Computed values

Ga$_{2}$In$_{3}$AlN$_{6}$ in Amm2 | r2SCAN | ρ$_{calc}$ 7.491 g cm⁻³ | nearest-neighbor distance averaged over all atoms 2.106 Å | cell length a 4.463 Å | lattice parameter b 4.477 Å | lattice parameter c 13.20 Å | average nearest-neighbor distance at the 6-coordinate Ga site 2.198 Å
HfSTe in P6$_{3}$mc | PBE+D3(BJ) | ρ$_{calc}$ 7.440 g cm⁻³ | nearest-neighbor distance averaged over all atoms 2.662 Å | cell length a 3.668 Å | lattice parameter c 12.95 Å | average nearest-neighbor distance at the 6-coordinate Hf site 2.724 Å
Sn3CGe2 in I-4m2 | PBEsol | ρ$_{calc}$ 5.976 g cm⁻³ | nearest-neighbor distance averaged over all atoms 2.450 Å | cell length a 4.048 Å | lattice parameter c 17.41 Å | d$_{avg}$ (Sn site to first-shell neighbours) 2.450 Å
KBiZr$_{2}$O$_{6}$ in P4/mmm | PBEsol | ρ$_{calc}$ 6.294 g cm⁻³ | nearest-neighbor distance averaged over all atoms 2.215 Å | cell length a 4.104 Å | lattice parameter c 8.248 Å | average nearest-neighbor distance at the 12-coordinate Bi site 2.779 Å
C in R-3m, started as R-3m (form 1) | rev-vdW-DF2 | ρ$_{calc}$ 2.248 g cm⁻³ | nearest-neighbor distance averaged over all atoms 1.423 Å | cell length a 2.465 Å | lattice parameter c 20.23 Å | closest interatomic contact involving carbon 1.423 Å; vs experiment: C (fcc): density 3.515 g/cm³
corundum-type Ga$_{2}$O$_{3}$ | PBEsol | ρ$_{calc}$ 6.400 g cm⁻³ | nearest-neighbor distance averaged over all atoms 1.932 Å | cell length a 5.005 Å | lattice parameter c 13.45 Å | closest interatomic contact involving gallium 1.932 Å; vs experiment: density 6.46 g/cm³ (α), a = 4.979, c = 13.429 Å (α (corundum type), 297 K, X-ray diffraction)
La$_{3}$YO$_{6}$ in R$\bar{3}$ | PBE | ρ$_{calc}$ 5.658 g cm⁻³ | nearest-neighbor distance averaged over all atoms 2.320 Å | cell length a 10.16 Å | lattice parameter c 11.84 Å | average nearest-neighbor distance at the 6-coordinate Y site 2.295 Å
MgSnO2 in Pm | rev-vdW-DF2 | ρ$_{calc}$ 4.708 g cm⁻³ | nearest-neighbor distance averaged over all atoms 2.020 Å | cell length a 3.542 Å | lattice parameter b 3.410 Å | lattice parameter c 5.268 Å | lattice angle β of the conventional cell 104.0 deg
Cd$_{3}$Bi$_{2}$ in Pn$\bar{3}$m | PBE | ρ$_{calc}$ 7.225 g cm⁻³ | nearest-neighbor distance averaged over all atoms 3.043 Å | cell length a 7.028 Å | average nearest-neighbor distance at the 4-coordinate Cd site 3.043 Å
ordered In$_{0.5}$Al$_{1.5}$O$_{3}$ in Cm | PBE | ρ$_{calc}$ 4.527 g cm⁻³ | nearest-neighbor distance averaged over all atoms 1.854 Å | cell length a 12.13 Å | lattice parameter b 3.029 Å | lattice parameter c 6.037 Å | lattice angle β of the conventional cell 105.1 deg
YIn2N3 in Immm | PBE | ρ$_{calc}$ 7.314 g cm⁻³ | nearest-neighbor distance averaged over all atoms 2.352 Å | cell length a 3.384 Å | lattice parameter b 4.858 Å | lattice parameter c 9.960 Å | average nearest-neighbor distance at the 6-coordinate In site 2.381 Å
LiAlC$_{2}$O$_{6}$ in R$\bar{3}$ | LDA | ρ$_{calc}$ 3.084 g cm⁻³ | nearest-neighbor distance averaged over all atoms 1.428 Å | cell length a 4.493 Å | lattice parameter c 14.22 Å | average nearest-neighbor distance at the 6-coordinate Li site 2.125 Å
SrCaTiSnO$_{6}$ in Pmmm | PBEsol | ρ$_{calc}$ 5.233 g cm⁻³ | nearest-neighbor distance averaged over all atoms 2.116 Å | cell length a 3.968 Å | lattice parameter b 5.579 Å | lattice parameter c 5.594 Å | average nearest-neighbor distance at the 12-coordinate Ca site 2.790 Å
In4BSb5 in R3m | PBE | ρ$_{calc}$ 5.452 g cm⁻³ | nearest-neighbor distance averaged over all atoms 2.699 Å | cell length a 4.516 Å | lattice parameter c 55.81 Å | average nearest-neighbor distance at the 4-coordinate B site 2.584 Å
YNbO$_{4}$ in P2$_{1}$/c | PBE | ρ$_{calc}$ 5.129 g cm⁻³ | nearest-neighbor distance averaged over all atoms 2.016 Å | cell length a 5.865 Å | lattice parameter b 4.991 Å | lattice parameter c 5.816 Å | lattice angle β of the conventional cell 110.8 deg; vs experiment: YNbO4 (β-fergusonite, C2/c): density 5.57 g/cm³ (calculated from cell)
Hf$_{2}$TiNbO$_{8}$ in P2/m | PBE | ρ$_{calc}$ 7.179 g cm⁻³ | nearest-neighbor distance averaged over all atoms 2.030 Å | cell length a 4.810 Å | lattice parameter b 3.125 Å | lattice parameter c 9.629 Å | lattice angle β of the conventional cell 90.63 deg